Calculated properties

| Formula | Space group | Case | Method | Remark | Result |
|---|---|---|---|---|---|
| MgZn7Se8 | F-43m | Ir on Zn's site, an ordered alloy, on the 4b site with 4 Se neighbours at a mean 2.47 Å, with the pure elements as reservoirs | HSE06 | a hybrid suits this metal reservoir poorly; not checked against measurements | E_form (E_F at midgap) 3.33 eV; equilibrium charge state for a mid-gap Fermi level 0.00 e; formation energy in the +2 charge state with the Fermi level at the valence band maximum 2.44 eV; formation energy in the +1 charge state with the Fermi level at the valence band maximum 2.64 eV; formation energy in the 0 charge state with the Fermi level at the valence band maximum 3.33 eV; formation energy in the -1 charge state with the Fermi level at the valence band maximum 5.64 eV |
| α-CaF2 | - | Pd_{i}, μ_i = μ_i(pure element) for every species | r2SCAN with HSE06 band edges | a lower state may be missing; not checked against measurements | E_form (E_F at midgap) 4.33 eV; equilibrium charge state for a mid-gap Fermi level 1 e |
| YAl3N4 | Cm | Sr on Al's site, an ordered alloy, on the 2a site with 4 N neighbours at a mean 1.96 Å, with the pure elements as reservoirs | rev-vdW-DF2 with HSE06 band edges | a lower state may be missing; not converged with the cell's size; not checked against measurements | E_form (E_F at midgap) 2.08 eV; equilibrium charge state for a mid-gap Fermi level -1 e |
| MgSe4Zn3 | P-43m | B_{Mg}, atomically ordered alloy, each species in equilibrium with its pure elemental phase | r2SCAN with HSE06 band edges | not checked against measurements | E_form (E_F at midgap) 3.63 eV; equilibrium charge state for a mid-gap Fermi level 1 e |
| Al7BN8 | Cm | Ir_{B}, atomically ordered alloy, each species in equilibrium with its pure elemental phase | HSE06 | a hybrid suits this metal reservoir poorly; not checked against measurements | E_form (E_F at midgap) 4.11 eV; equilibrium charge state for a mid-gap Fermi level 0.00 e; formation energy in the +2 charge state with the Fermi level at the valence band maximum 1.11 eV; formation energy in the +1 charge state with the Fermi level at the valence band maximum 2.31 eV; formation energy in the 0 charge state with the Fermi level at the valence band maximum 4.11 eV; formation energy in the -1 charge state with the Fermi level at the valence band maximum 7.10 eV |
| MgZnSe2 | P-4m2 | Ni on Zn's site, an ordered alloy, with the pure elements as reservoirs | r2SCAN+rVV10 with HSE06 band edges | not checked against measurements | E_form (E_F at midgap) 1.53 eV; equilibrium charge state for a mid-gap Fermi level 0.00 e |
| MgZnO2 | Pmc21 | interstitial Ni, an ordered alloy, with the pure elements as reservoirs | rev-vdW-DF2 with HSE06 band edges | a lower state may be missing; an unsure finite-size correction; not checked against measurements | E_form (E_F at midgap) 2.64 eV; equilibrium charge state for a mid-gap Fermi level 2 e |
| Ga3AlP4 | P-43m | Mo on Al's site, an ordered alloy, with the pure elements as reservoirs | rev-vdW-DF2 with HSE06 band edges | not checked against measurements | E_form (E_F at midgap) 3.04 eV; equilibrium charge state for a mid-gap Fermi level 0.00 e |
| HfO4Zr | P21 | Ce_{Hf}, atomically ordered alloy, each species in equilibrium with its pure elemental phase | rev-vdW-DF2 with HSE06 band edges | not checked against measurements | E_form (E_F at midgap) 0.87 eV; equilibrium charge state for a mid-gap Fermi level 0.00 e |
| O6Pb2TiZr | R3m | Gd_{Pb}, Wyckoff 3a site with 9 O neighbours, mean distance 2.77 Å, chemical potentials set to the elemental phases | r2SCAN with HSE06 band edges | the guest's 4f shell is frozen; not checked against measurements | E_form (E_F at midgap) -5.57 eV; equilibrium charge state for a mid-gap Fermi level 1 e |
| Al3InP4 | P-43m | Si_{In}, atomically ordered alloy, each species in equilibrium with its pure elemental phase | HSE06 | not checked against measurements | E_form (E_F at midgap) 0.28 eV; equilibrium charge state for a mid-gap Fermi level 1 e; formation energy in the +1 charge state with the Fermi level at the valence band maximum -0.93 eV |
| Ge4SeS3 | P-1 | F on S's site, an ordered alloy, on the 2i site with 3 Ge neighbours at a mean 2.44 Å, with the pure elements as reservoirs | rev-vdW-DF2 with HSE06 band edges | not checked against measurements | E_form (E_F at midgap) -1.42 eV; equilibrium charge state for a mid-gap Fermi level 1 e |
| 2H-MoTe2 | - | Er_{Mo}, μ_i = μ_i(pure element) for every species | r2SCAN+rVV10 with HSE06 band edges | the guest's 4f shell is frozen; not checked against measurements | E_form (E_F at midgap) -0.84 eV; equilibrium charge state for a mid-gap Fermi level -1 e |
| Al3GaP4 | P-43m | As_{Al}, atomically ordered alloy, each species in equilibrium with its pure elemental phase | r2SCAN with HSE06 band edges | not checked against measurements | E_form (E_F at midgap) 3.00 eV; equilibrium charge state for a mid-gap Fermi level 1 e |
| BiSbTe3 | P2/m | Zn_{i}, atomically ordered alloy, each species in equilibrium with its pure elemental phase | HSE06 | an unsure finite-size correction; a lower state may be missing; not checked against measurements | E_form (E_F at midgap) 0.04 eV; equilibrium charge state for a mid-gap Fermi level 2 e; formation energy in the +2 charge state with the Fermi level at the valence band maximum -0.59 eV; formation energy in the 0 charge state with the Fermi level at the valence band maximum 0.24 eV |
| α-TeO2 | P41212 | Pd on Te's site, with the pure elements as reservoirs | r2SCAN with HSE06 band edges | not checked against measurements | E_form (E_F at midgap) 2.46 eV; equilibrium charge state for a mid-gap Fermi level -2 e |
| zinc-blende GaP | F-43m | Cd on Ga's site, with the pure elements as reservoirs | rev-vdW-DF2 with HSE06 band edges | not checked against measurements | E_form (E_F at midgap) 1.02 eV; equilibrium charge state for a mid-gap Fermi level -1 e |
| luzonite AlAs4Ga3 | - | Ru_{Ga}, atomically ordered alloy, each species in equilibrium with its pure elemental phase | rev-vdW-DF2 with HSE06 band edges | not checked against measurements | E_form (E_F at midgap) 2.42 eV; equilibrium charge state for a mid-gap Fermi level 1 e |
| Al4Sb3As | P-43m | Ge on As's site, an ordered alloy, with the pure elements as reservoirs | r2SCAN+rVV10 with HSE06 band edges | not checked against measurements | E_form (E_F at midgap) 1.34 eV; equilibrium charge state for a mid-gap Fermi level -1 e |
| GaAlSb2 | P-4m2 | O on Sb's site, an ordered alloy, with the pure elements as reservoirs | r2SCAN+rVV10 with HSE06 band edges | not checked against measurements | E_form (E_F at midgap) -1.77 eV; equilibrium charge state for a mid-gap Fermi level 1 e |
| zinc-blende SZn | F-43m | Sb_{Zn}, μ_i = μ_i(pure element) for every species | r2SCAN with HSE06 band edges | not checked against measurements | E_form (E_F at midgap) 3.45 eV; equilibrium charge state for a mid-gap Fermi level 1 e |
| ceria (CeO2) | Fm-3m | C on O's site, with the pure elements as reservoirs | r2SCAN with HSE06 band edges | an unsure finite-size correction; not checked against measurements | E_form (E_F at midgap) 2.59 eV; equilibrium charge state for a mid-gap Fermi level 6 e |
| tellurantimony (Sb2Te3) | - | Ir_{Sb}, μ_i = μ_i(pure element) for every species | rev-vdW-DF2 with HSE06 band edges | an unsure finite-size correction; not checked against measurements | E_form (E_F at midgap) 0.44 eV; equilibrium charge state for a mid-gap Fermi level 0.00 e |
| wurtzite BeO | - | Ag_{i}, μ_i = μ_i(pure element) for every species | rev-vdW-DF2 with HSE06 band edges | a lower state may be missing; not checked against measurements | E_form (E_F at midgap) 11.05 eV; equilibrium charge state for a mid-gap Fermi level 1 e |
| Ge4SSe3 | P-1 | Mn_{i}, atomically ordered alloy, each species in equilibrium with its pure elemental phase | r2SCAN+rVV10 with HSE06 band edges | a lower state may be missing; not checked against measurements | E_form (E_F at midgap) 0.64 eV; equilibrium charge state for a mid-gap Fermi level 1 e |
| InAlP2 | P-4m2 | Li on In's site, with the pure elements as reservoirs | r2SCAN with HSE06 band edges | not checked against measurements | E_form (E_F at midgap) 0.85 eV; equilibrium charge state for a mid-gap Fermi level -2 e |
| cubic SrTiO3 | Pm-3m | interstitial Pd, with the pure elements as reservoirs | rev-vdW-DF2 with HSE06 band edges | a lower state may be missing; not checked against measurements | E_form (E_F at midgap) 3.07 eV; equilibrium charge state for a mid-gap Fermi level 2 e |
| Al2AsSb | P-4m2 | Be_{Al}, atomically ordered alloy, each species in equilibrium with its pure elemental phase | r2SCAN+rVV10 with HSE06 band edges | not checked against measurements | E_form (E_F at midgap) 0.89 eV; equilibrium charge state for a mid-gap Fermi level -1 e |
| Al7GaN8 | Cm | Re_{Ga}, atomically ordered alloy, each species in equilibrium with its pure elemental phase | r2SCAN with HSE06 band edges | not checked against measurements | E_form (E_F at midgap) 4.67 eV; equilibrium charge state for a mid-gap Fermi level 1 e |
| 2H-MoSe2 | - | Sc_{Mo}, μ_i = μ_i(pure element) for every species | HSE06 | a hybrid suits this metal reservoir poorly; not checked against measurements | E_form (E_F at midgap) -0.49 eV; equilibrium charge state for a mid-gap Fermi level -1 e; formation energy in the 0 charge state with the Fermi level at the valence band maximum -0.07 eV; formation energy in the -1 charge state with the Fermi level at the valence band maximum 0.21 eV; formation energy in the -2 charge state with the Fermi level at the valence band maximum 1.02 eV; formation energy in the -3 charge state with the Fermi level at the valence band maximum 2.43 eV |
| Mg3CdTe4 | P-43m | Cr on Mg's site, an ordered alloy, with the pure elements as reservoirs | rev-vdW-DF2 with HSE06 band edges | not checked against measurements | E_form (E_F at midgap) 2.63 eV; equilibrium charge state for a mid-gap Fermi level 0.00 e |
| Zn2SnO4 | P4122 | Ir on Sn's site, with the pure elements as reservoirs | rev-vdW-DF2 with HSE06 band edges | not checked against measurements | E_form (E_F at midgap) 2.95 eV; equilibrium charge state for a mid-gap Fermi level 1 e |